Simulation summary

crystal  system  functional  remark  result
Br2(ads) on a-Al2O3, OH site density 7.2 /nm²  0.90 intact molecules per nm²  HSE06-D3//r2SCAN+rVV10  not checked against measurements; one small patch, and a learned potential made the glass; the surface is metastable, as it has a lower form; a bond of the surface opens  adsorption energy (negative if bound) -0.99 eV
α-cristobalite SiO2(101) with 4.9 Si-CH3 per nm² and adsorbed N2O  0.61 intact molecules per nm²  HSE06-D3//r2SCAN+rVV10  not checked against measurements; at best metastable, as a reacted form is lower in r2SCAN+rVV10  adsorption energy (negative if bound) -0.21 eV
adsorbed Al(CH3)Cl2 on Ru(0001)  -  rev-vdW-DF2  this method missed its lab check; a bond is so stretched that an adsorbate may be little more than its pieces; some starts fell apart, so it may be short-lived  adsorption energy E_ads (negative = bound) -2.48 eV; formation energy taking Al(s), CH4(g), HCl(g) and H2(g) as the reference states -4.01 eV
atomic H adsorbed on hydroxylated monoclinic HfO2(-111), with 2.3 terminal OH and 2.3 bridging OH per nm²  adsorbate loading of 0.76 per nm²  RPBE-D3//r2SCAN+rVV10  not checked against measurements; a bond of the surface opens  adsorption energy (negative if bound) -0.66 eV; Ead referenced to 0.5 H2 1.63 eV